Compound & Space group & System & Theory & Remark & Result \\
\hline
InLuSe$_{2}$ & R3m, #160 & +1% isotropic strain within the (0001) plane & HSE & - & calculated bandgap energy 1.14 eV \\
Al$_{4}$ZnCdO$_{8}$ & R3m, #160 & - & HSE & - & V/N 10.1 A^3/atom \\
NiPt$_{2}$Ba & R$\bar{3}$m, #166 & - & r²SCAN & - & near-Fermi-level density of states (DOS, window half-width ≈ 0.2 eV) 0.683 states/eV per atom; mean magnitude of the group velocity on the Fermi surface 4.923 10⁵ m/s; ħω_p (directional average) 5.178 eV; in-plane Drude plasma frequency 6.249 eV; Drude plasma energy ħω_p along the c axis 1.529 eV; mean ρ$_{0}$ × λ over crystal directions 11.92 10⁻¹⁶ Ω m² \\
Al$_{4}$ScP$_{5}$ & I$\bar{4}$, #82 & - & r²SCAN & doubtful & effective mass of electrons 0.61 mₑ \\
RbO$_{2}$Cl & Cmcm, #63 & [001]–[100] shear strain: +5.4% & r2SCAN+D4 & without LO-TO splitting & maximum zone-center phonon frequency (no LO-TO splitting) 831 cm-1 \\
Al$_{9}$IrMo$_{2}$ & P312, #149 & - & PET-MAD-S 1.6 (machine-learned potential) & - & bulk modulus 128 GPa \\
YLa$_{2}$Ag & P4/mmm, #123 & - & OFR2 & - & near-Fermi-level density of states (DOS, window half-width ≈ 0.2 eV) 1.175 states/eV per atom \\
LuLi$_{2}$O$_{6}$I & R$\bar{3}$, #148 & pressure: 8 GPa & r²SCAN & - & min. optical phonon freq. at Γ (imag. as negative) 139.3 cm-1; direction-averaged optical dielectric constant 3.511; zero-frequency electronic refractive index (directional average) 1.874; linear birefringence (e-ray index minus o-ray index) 0.027 \\
NbTi$_{2}$B$_{2}$ & P4/mbm, #127 & - & HSE & without LO-TO splitting & maximum zone-center phonon frequency (no LO-TO splitting) 677 cm-1 \\
W$_{2}$Te$_{3}$Se & Cm, #8 & - & r2SCAN+rVV10 & - & E$_{form}$ -0.20 eV per atom \\
InGaS$_{2}$ & R$\bar{3}$m, #166 & - & GGA-PBEsol & without LO-TO splitting & maximum zone-center phonon frequency (no LO-TO splitting) 282 cm-1 \\
Be2GeSiP4 & I-4 & - & LAK & - & calculated direct band gap 1.926 eV \\